[ωB97M-V//r2SCAN+rVV10 with a CCSD(T) cluster correction] amorphous SiO2 with a surface OH concentration of 4.1 × 10¹⁴ cm⁻², etch step (*O)2SiF2 + HF(g) → (*O)SiF3 + *OH (HF breaking the Si-O back bond; once the site has reacted with 1 HF), site with one Si atom initially bonded to two F (1.57, 1.58 Å) and two O (1.59, 1.61 Å), 1.45 nm² surface cell (remark: not checked against measurements; one patch of a glass that a learned potential made; one site of one small amorphous model; the surface is metastable, as it has a lower form): pre-reaction adsorption energy, negative for a bound state = -0.59 eV, ΔE_rxn (separated reactants → product) = -0.60 eV
[HSE06-D3(BJ)//r2SCAN+rVV10 with a CCSD(T) cluster correction] otherwise hydrogen-covered silicon (001)-(2×1) surface, reaction GeH4(g) → GeH3* + H* (dissociative adsorption) at the two atoms of one dimer (bare Si and bare Si), 2.36 nm² slab cell (remark: not checked against measurements): adsorption energy prior to reaction, negative for binding = -0.27 eV, reaction energy ΔE, separated reactants → product = -2.51 eV